Computed values

Formula & Case & Theory & Remark & Result \\
\hline
Mg substituting for Al at the coincidence interface of Al-terminated θ-CuAl2(001) with TiN(001) & one solute atom per 0.72 nm², matched at 1:4 surface cells, rotated by 0°, TiN strained by 0.3% and 0.3% & PBEsol & not checked against measurements; an idealized interface, with no sites tried inside the TiN & ΔE$_{seg}$ for the lowest-energy segregation site, bulk CuAl$_{2}$ substitutional reference (negative = attractive) -0.08 eV \\
θ-CuAl$_{2}$ with Mo substituted on Cu sites at the (112)[1$\bar{1}$0] symmetric tilt grain boundary & substituting on the most open Cu site, one solute atom per 0.83 nm² & r2SCAN & not checked against measurements & E$_{seg}$ relative to a substitutional site in bulk CuAl$_{2}$ (negative if bound) -1.06 eV \\
Mn replacing Al at the θ-CuAl$_{2}$(001)/WC-type TaN(0001) coincidence interface (Al-terminated CuAl$_{2}$, N-terminated TaN) & one solute atom per 1.08 nm², matched at 3:15 surface cells, rotated by 15°, TaN strained by 0.1% and -3.7% & r2SCAN & not checked against measurements; an idealized interface, with no sites tried inside the TaN & ΔE$_{seg}$ for the lowest-energy segregation site, bulk CuAl$_{2}$ substitutional reference (negative = attractive) -0.56 eV \\
tantalum substituting for copper at the coincidence interface between Al-terminated θ-CuAl$_{2}$(001) and O-terminated α-quartz SiO$_{2}$(0001) & one solute atom per 1.08 nm², matched at 3:5 surface cells, rotated by 15°, SiO2 strained by 3.5% and -0.4% & r2SCAN & not checked against measurements; an idealized interface, with no sites tried inside the SiO2; the partner has distorted & ΔE$_{seg}$ for the lowest-energy segregation site, bulk CuAl$_{2}$ substitutional reference (negative = attractive) -1.31 eV \\